Computed values

Interstitial F in CoSi2 in Fm-3m (another low site, F next to 2 Si, host Co displaced off the lattice sites, 1.07 Å from the nearest ideal Co site) was studied in RPBE on rescaled r²SCAN geometries (remark: not checked against measurements), where its energy relative to r2SCAN's most stable site (F next to 2 Si, host Co displaced off the lattice sites), without zero-point energy equals 0.06 eV. Within RPBE on rescaled r²SCAN geometries, S in an interstitial position (S(i)) in Mo3Si (trimolybdenum silicide) in No. 223 (a further low-energy site, S surrounded by 1 Si and 4 Mo, offset 1.33 Å from the closest undisplaced Si position) (remark: not checked against measurements) is found to have a ΔE vs. r2SCAN ground-state site (S coordinated by 1 Si + 4 Mo, off-site host Si), excl. ZPE of 0.05 eV. P in an interstitial position (P(i)) in WC (tungsten carbide) in No. 187 (a further low-energy defect structure, 3 C adjacent to the P atom, which lies 1.68 Å from the closest ideal C site) was studied in PBEsol on rescaled r²SCAN geometries (remark: not checked against measurements; the small cell strains the interstitial, raising its energy), where its E − E_ref (no ZPE, ref. = most stable site in r2SCAN, with P adjacent to 6 W + 9 C and host C moved off-lattice) equals 0.20 eV. Within r²SCAN+rVV10 on rescaled r²SCAN geometries, I in an interstitial position (I(i)) in Pt (platinum) in No. 225 (a further low-energy defect structure, 6 Pt adjacent to the I atom, which lies 1.97 Å from the closest ideal Pt site) (remark: not checked against measurements; run without spin, though r2SCAN would give the crystal moments; the small cell strains the interstitial, raising its energy) is found to have a ΔE vs. r2SCAN ground-state site (I coordinated by 9 Pt, off-site host Pt), excl. ZPE of -0.01 eV.